Simulation summary

## V3Mo2Cr4 in P-3m1, no. 164, [1-100], [11-20] shear strain component = +4.5%
DFT (r2SCAN) results
average nearest-neighbor distance: 2.491 angstrom
shortest center-to-vertex distance in the Cr coordination polyhedron: 2.470 angstrom
longest Cr–neighbour distance in the first coordination sphere: 2.619 angstrom

## MgPtSn in F-43m, no. 216
SCAN+rVV10 results
formation energy per atom: -0.87 eV per atom

## double perovskite La2FeCoO6 in R-3, no. 148
DFT (r2SCAN) results
highest spin magnetic moment among all atomic sites: 3.933 Bohr magnetons

## Ir2NiSi2 in P3m1, no. 156
DFT (r2SCAN) results
remark: doubtful
c lattice constant: 12.34 angstrom

## V4CrCo3 in P4/mmm, +1% biaxial strain in the (001) plane
DFT-PBEsol results
strain along the (001) plane normal: -1.102 %

## Ti2VNi3 in R-3m, no. 166, -2% [1-100] uniaxial strain
vdW-DF2 results
N(E) within ~0.2 eV of E_F: 1.388 states/eV per atom

## RbCuAlF6 in P312
rev-vdW-DF2 results
spin polarization ratio near the Fermi energy: -100 %
highest spin magnetic moment among all atomic sites: 0.736 Bohr magnetons

## Y4BiSb3 in Cmmm, no. 65, pressure: 1 GPa
hybrid DFT (HSE06) results
N(E) within ~0.2 eV of E_F: 0.091 states/eV per atom

## C6H7NO3 in P21/m, no. 11, pressure: 6 GPa
HSE03 results
m_e*: 2.44 m₀

## In5GaN5As in Cm, no. 8, (001) biaxial strain, ε = +2%
DFT (r2SCAN) results
unit-cell parameter a: 13.74 angstrom
cell length b: 3.649 angstrom
c lattice constant: 8.404 angstrom
mass density: 6.461 g/cc
average nearest-neighbor distance: 2.170 angstrom
shortest center-to-vertex distance in the Ga coordination polyhedron: 2.020 angstrom

## Sn2Te3 in P1, no. 1
hybrid DFT (HSE06) results
longest Sn–neighbour distance in the first coordination sphere: 3.753 angstrom

## AgBr3 in R-3m, no. 166
GFN1-xTB (tight binding) results
single-crystal elastic constant C11: 27.24 GPa
single-crystal elastic constant C12: 18.47 GPa
single-crystal elastic constant C13: 37.74 GPa
single-crystal elastic constant C33: 112.3 GPa
single-crystal elastic constant C44: 0.25 GPa